Computed values

Cd2GeSe4 in Fmm2 was studied in GAM, where its threshold energy for strong absorption (10 per micrometer) equals 2.414 eV, its spectral reflectance at 589 nm equals 26.07 %, its index of refraction at 589 nm equals 3.059, its absorption index k at 589 nm equals 0.272, its index of refraction at 193 nm equals 1.975 and its absorption index k at 193 nm equals 1.811.

Mg4ZnSSe4 in #1 was studied in DFT-r2SCAN, where its threshold energy for strong absorption (10 per micrometer) equals 4.339 eV, its spectral reflectance at 589 nm equals 15.15 %, its index of refraction at 589 nm equals 2.275, its absorption index k at 589 nm equals 0.000, its index of refraction at 193 nm equals 2.235 and its absorption index k at 193 nm equals 1.845.